Formula & Symmetry & Case & Method & Result \\
\hline
V$_{7}$Ge (vanadium germanide) & I4/mmm, #139 & (100) surface plane, 10.5 Å slab & HSE06 & calculated band gap 0.0 eV \\
Au-Cu-Sn-Bi compound AuCuSnBi & P3m1, #156 & (11$\bar{2}$0) surface plane, 6.5 Å slab & r²SCAN & work function 4.5 eV \\